First-principles data

Formula, Space group, Theory, Remark, Debye temperature from elastic constants [K]
As1 Ca4 Cs4 P1 Sb2, I4mm, r²SCAN, -, 164.7
Al2 La1 Pd4, I4/mmm, PBEsol, -, 265.6
Br6 Ir1 Na1 Rb2, P-3m1, PBEsol, -, 113.7
Co1 Ge1 Ir2 Ni3 Si5, Pmm2, MACE-MPA-0 (machine-learned potential), -, 377.2
Pt4 Sr4 Y1, C2/m, PET-OMAD-S (machine-learned potential), doubtful: it relaxed to a cell whose proportions differ from the given one's by over 8%, 172.7
Co2 Cu3 Pt4, C2/m, EAM (force field), -, 263.9
Bi1 Te2 Y3, C2/m, r²SCAN, -, 230.2
ZrTi4Ir, C2/m, PBEsol, -, 366.1
BiAlB2O6, C2, PBEsol, -, 282.1
Cu2SiTe3, Cm, PBEsol, -, 238.5
LiRaAgAs2, F222, PBEsol, -, 254.4
Ag2 In5 Sn1, Cm, PBEsol, -, 106.6
Cu3Ag3Sn2Sb2, Pm, r²SCAN, -, 185.7
Mg1 Mn1 Pt1 Rh1, F-43m, PBEsol, -, 361.0
K2 Nb1 O6 Ta1, Fm-3m, PBEsol, -, 650.4
As1 Be1 Li1, P6_3mc, PBEsol, -, 565.0
Ge2 O5 Sr1, P-1, rigid-ion Morse (force field), doubtful, 418.8
Nb1 Rh5, Cmmm, PBEsol, -, 497.2
Al2 Mg1 S3 Se1, Cm, r²SCAN, -, 346.3
Mg4 O12 Ti3 Zr1, P-1, MACE-MPA-0 (machine-learned potential), -, 724.2
Cs3 Fr1 H4 O4, P1, HSE06, -, 136.2
Y2Sc2Ag3Hg5, P1, PET-OMat-S (machine-learned potential), -, 155.8
O1 Pb1 Sn1 Sr2, P4/mmm, LDA, -, 240.9
Cu2HfSe3, P21/m, PET-MAD-S 1.6 (machine-learned potential), -, 212.5
S1 Se2 Te1 Zn4, Amm2, PET-OMAD-S (machine-learned potential), -, 262.8
Au2 Ca2 Ga2 Mg1 Zn3, C2, PET-MAD-S 1.6 (machine-learned potential), -, 199.1
YAl2InN4, C2/m, PBEsol, -, 671.9
La3Zn2Sn2, Immm, PBEsol, -, 222.3
In2Ga3P4As, Imm2, MACE-MPA-0 (machine-learned potential), -, 326.6
Pb4Sn4Se2TeS5, Immm, PBEsol, -, 234.4
Cd1 Ge1 Hg1 P4 Si1, I-4, r²SCAN, -, 340.8
Ga6P5As, C2, HSE06, -, 429.7